| Formula | Space group | Case | Theory | Remark | Result |
|---|---|---|---|---|---|
| gas-phase reaction Ru(acac)3 → Ru(acac)2 + acac | - | acac: acetylacetonate | a collision-limit estimate on PBE0-D3(BJ) with Lindemann falloff | not checked against measurements | upper bound on the rate constant as log10(k/s⁻¹), 300 °C, 100 Pa N₂ -6.1 |
| elementary step cyclo-C5* → CCCCC* on the Ru(101̄5) surface | - | ring-C5: a ring of bare carbon atoms | harmonic transition-state theory on optB88-vdW//rev-vdW-DF2 | the same calculation in rev-vdW-DF2 missed its lab check on barriers | base-10 logarithm of the forward reaction rate constant in s⁻¹ at 200 °C 11.6; base-10 logarithm of the forward reaction rate constant in s⁻¹ at 300 °C 11.9; base-10 logarithm of the forward reaction rate constant in s⁻¹ at 400 °C 12.1; log10 of the reverse rate coefficient in s⁻¹ at 300 °C -4.5 |
| bare (100) surface of MgO | - | etch step *OH + *OH → *O + H2O(g) (H2O forming from OH and a neighbouring OH; once the site has reacted with 2 HBr), A_cell = 1.41 nm² | rev-vdW-DF2//r2SCAN+rVV10 | not checked against measurements; the initial surface may have a lower form | rxn energy (to sep. products) 1.79 eV; reaction energy (to the adsorbed products, before desorption) 0.68 eV |
| reaction Co(CO)₄(gas) + 2 SiH₃N(CH₃)₂(gas) ⟶ CoSi₂(solid) + 2 CH₃NCH₂(gas) + 4 CO(gas) + 4 H₂(gas) | - | - | RPBE//rev-vdW-DF2 | this method missed its lab check, putting depositions too far uphill | electronic contribution to the reaction energy 3.32 eV; reaction free energy at 200 °C with each gas at 1 bar -1.47 eV; reaction free energy at 300 °C with each gas at 1 bar -2.33 eV; reaction free energy at 400 °C with each gas at 1 bar -3.19 eV |
| gaseous ZrF4(NHMe2) | - | name: (dimethylamine)tetrafluorozirconium | ωB97X-D3(BJ) | - | zirconium–fluorine distance (centre to ligand) 1.925 Å; Zr-N internuclear distance 2.421 Å; smallest F–Zr–F bond angle 100 degrees; widest F–Zr–F angle 118 degrees; smallest F–Zr–N bond angle 80 degrees; largest angle subtended at Zr by F and N 180 degrees |
| aqueous equilibrium [Au(S2O3)(H2O)]⁻ + S2O3²⁻ ⇌ [Au(S2O3)2]³⁻ + H2O | - | ligand, in any protonation state: thiosulfate | ωB97M-V/SMD//B3LYP-D4 with no outer waters | this method missed its lab check; the method's mean absolute error on like measurements is 8.1 log units | common logarithm of the equilibrium binding constant at 25 °C 16.9; ΔG°_rxn(25 °C) -96.7 kJ/mol |
| amorphous TiO₂ film surface with an areal OH density of 4.1/nm² | - | reaction HfCp2Me2 → Hf(C5H5)2Me* + Me* (HfCp2Me2 = bis(cyclopentadienyl)dimethylhafnium), cell footprint 1.46 nm², gas pressure set to 10 Pa | transition-state theory on rev-vdW-DF2//r2SCAN+rVV10 | this method missed its lab check on sticking probabilities; a lower path may exist; one patch of a glass that a learned potential made; with estimated vibrations | log10(k/s⁻¹) from the adsorbed state at 250 °C 5.7 |
| extra Tl atom in organosilicate glass (SiCOH), CH₂ bridge fraction 25% | - | lowest-energy site per supercell, averaged over supercells | DFT (r2SCAN) | not checked against measurements; the glass is a bond-switching model | (+/0) charge transition level above the VBM 3.81 eV |
| SiCl₃F adsorbed on the Si-terminated C54 TiSi₂(111) surface | - | - | r2SCAN+rVV10//rev-vdW-DF2 | the same calculation in rev-vdW-DF2 missed its lab check on binding energies | harmonic ΔG_ads at 200 °C, 10 Pa 0.84 eV; harmonic ΔG_ads at 300 °C, 10 Pa 1.07 eV; harmonic ΔG_ads at 400 °C, 10 Pa 1.31 eV |
| Ga dangling-bond centre with two As and one O neighbours near the interface of Al₂O₃ and cation-terminated In₀.₅Ga₀.₅As(001) | - | 0.5 Å into the In0.5Ga0.5As from interface 1, the upper cation-terminated (001) face of In0.5Ga0.5As against Al2O3, total charge 0, reaction: Ga• + H2 → Ga-H + H | r2SCAN + transition-state theory with a kT/h prefactor | one path at one site in one model; the released atom ends up bonded, not free; not checked against measurements | log₁₀ of the forward reaction rate (s⁻¹) including zero-point energy at 125 °C 2.8; log₁₀ of the forward reaction rate (s⁻¹) including zero-point energy at 400 °C 7.1 |
| zinc-blende AlAs | F-43m | Fe on Al's site, neutral, 5 unpaired electrons, 1e20 defects/cm³ | HSE06 (partly with r2SCAN force constants) + T-matrix and Boltzmann transport | the same calculation in r2SCAN missed its lab check; leaves out scattering by the defect's spin or reorientation | k_L (T = 200 K) 73.2 W/mK; k_L (T = 400 K) 40.8 W/mK; k_L (T = 600 K) 28.3 W/mK |
| gas-phase dissociative ionization e⁻ + BCl(NEt2) → B(NEt2) + Cl⁺ + 2 e⁻ | - | - | B2GP-PLYP-D3(BJ)//ωB97X-D3(BJ) | not checked against measurements | reaction threshold energy from thermochemistry at 0 K 16.68 eV |
| a-Si₂N₂O | - | reaction Si-N + H2 → Si-H + H-N of one molecule with one Si-N bond, single representative site, d(Si–N) = 1.75 Å, attacked Si coordination: 1 O + 3 N, leaving N coordination: 3 Si, ∠Si–N–Si = 119° and 132° to the breaking bond | r2SCAN on r2SCAN+rVV10 geometries | not checked against measurements; a learned potential made the glass | reactant complex energy with respect to the isolated molecule and the empty glass 0.57 eV |
| a-WO₃ surface (4.1 OH nm⁻²) representing the native oxide of tungsten | - | trichloro(cyclopentadienyl)hafnium adsorbed, in-plane cell area 1.46 nm² | transition-state theory on ωB97M-V//r2SCAN+rVV10 | not checked against measurements; one patch of a glass that a learned potential made | Arrhenius activation energy E_a,des for desorption of the intact molecule, T = 250 °C 1.20 eV; 150 °C rate constant for desorption as the intact molecule, as log10(k/s⁻¹) 3.9; 250 °C rate constant for desorption as the intact molecule, as log10(k/s⁻¹) 6.6; 350 °C rate constant for desorption as the intact molecule, as log10(k/s⁻¹) 8.5; 450 °C rate constant for desorption as the intact molecule, as log10(k/s⁻¹) 9.8 |
| oxygen vacancy in amorphous gallium–zinc oxide (Ga:Zn atomic ratio 1:2) | - | averaged across sites | HSE06 + transition-state theory with r2SCAN prefactors | a learned potential made the glass; not checked against measurements | log10 vacancy hopping rate [s⁻¹], lowest-E_a jump, charge +2, 100 °C 3.0; log10 vacancy hopping rate [s⁻¹], lowest-E_a jump, charge +2, 250 °C 5.9; log10 vacancy hopping rate [s⁻¹], lowest-E_a jump, charge +2, 400 °C 7.6 |
| monoclinic HfO₂ | - | Y-for-Hf substitution (Y_Hf), charge +1, spin 1, about C1 symmetry, nucleus: Hf with 7 O at 2.04 to 2.18 Å, 3.82 Å from the atom with the most spin | hybrid DFT (HSE06) | a lower, rearranged state exists; the isotropic part lacks core polarization | isotropic hyperfine coupling constant of ¹⁷⁷Hf -12.4 MHz; dipolar ¹⁷⁷Hf hyperfine coupling constant T (A∥ = a_iso + 2T) 0.41 MHz |